First-principles data

r2SCAN+D3(BJ)-ATM predicts that the (110) surface of Cs2TlRuF6 (Fm-3m) (6.5 Å film) has an electron affinity of 2.95 eV.
GGA-PBEsol predicts that the (100) surface of Cd6S5Te (C2) (6.3 Å slab) has an electron affinity of 4.08 eV.
MVS gives the (010) surface of Al2Ga3P4Sb (Imm2) (7.9 Å slab) an electron affinity of 4.17 eV.
r2SCAN meta-GGA predicts that the (11-20) surface of Al5P3AsSb (R3m) (4.0 Å slab) has an electron affinity of 3.64 eV.
r2SCAN meta-GGA predicts that the (101) surface of Al2Ca3O6 (I4/mmm) (10.8 Å slab) has an electron affinity of 1.73 eV.
GGA-PBEsol predicts that the (001) surface of CuGaOS (P21/c) (14.7 Å film) has an electron affinity of 4.28 eV.
HSE06 hybrid DFT predicts that the (100) surface of CsAgCdTe2 (I-4m2) (9.1 Å film) has an electron affinity of 2.82 eV.
GGA-PBEsol predicts that the (100) surface of AlZrTaO6 (P42nm) (7.0 Å film) has an electron affinity of 4.54 eV.
HISS gives the (100) surface of ZnP2 (Pna21) (13.8 Å slab) an electron affinity of 3.16 eV.
HLE16 predicts that the (010) surface of ordered Cd0.5Zn0.5O (Pna21) (6.9 Å slab) has an electron affinity of 4.69 eV.
HSE06 hybrid DFT predicts that the (100) surface of SnZrO4 (I-4m2) (9.9 Å slab) has an electron affinity of 3.43 eV.
HSE06+D3(BJ) predicts that a free-standing 2D crystal of PtTeSe4 (C2/m) (2L) has an electron affinity of 4.85 eV.